Simulation summary

[DFT-r2SCAN] V_O–H complex near the a-Al2O3/a-InGa3Zn2O8 interface, d_int = 1.2 Å (in a-Al2O3, from interface #1) (remark: one site in one model; shallow levels aren't counted; the passivant doesn't stay bonded at the defect; includes a wider rearrangement of the stack; its depth differs with its charge): stable charge across the gap of amorphous InGa3Zn2O8 = 3 e
[DFT-r2SCAN] O-vacancy defect near the interface of an amorphous HfO2 film on amorphous InGa3Zn2O8, 3-coordinated site (all Hf) in amorphous HfO2, 4.4 Å away from interface 1 (remark: one site in one model; shallow levels aren't counted; the defect moves or rebonds away from this site; a lower structure may be missing): stable charge across the gap of amorphous InGa3Zn2O8 = 2 e